DFT (PBEsol) run on In3Ga2AlN6 (No. 156) finished: c33 = 308.6 GPa, c44 = 57.46 GPa, ν (Hill average) = 0.305, Vickers hardness predicted by an empirical model = 10.63 GPa, longitudinal sound velocity v_l (polycrystalline) = 6.355 km s⁻¹, polycrystalline shear wave velocity = 3.364 km s⁻¹
WC run on Ta2CoAl3 (No. 166) finished: c33 = 355.9 GPa, c44 = 121.8 GPa, ν (Hill average) = 0.236, longitudinal sound velocity v_l (polycrystalline) = 6.002 km s⁻¹, polycrystalline shear wave velocity = 3.527 km s⁻¹, θ_D from elastic constants = 477.3 K